Simulation summary

## monoclinic MgZnTe2 (Pm)
DFT-PBEsol results
electron band mass: 0.13 m_0

## rhombohedral GeTeF6 (R-3)
optB86b-vdW results
electron band mass: 0.34 m_0

## monoclinic MgIn2Se2Te2 (C2)
SCAN results
electron band mass: 0.17 m_0

## monoclinic AsS3F (Pc), on the lattice of PS3F
SOGGA11 results
electron band mass: 1.33 m_0

## trigonal MgMnCl6 (P312)
DFT-PBEsol results
electron band mass: 1.47 m_0

## Ca3WO6 (Fm-3m), at 3 GPa
DFT-PBEsol results
remark: doubtful
electron band mass: 0.82 m_0

## monoclinic LaY4LuO9 (Cm)
DFT-r2SCAN results
electron band mass: 1.11 m_0

## monoclinic P4S9 (P2_1/c), +2% uniaxial strain along [100]
r2SCAN+D4 results
remark: doubtful
electron band mass: 1.79 m_0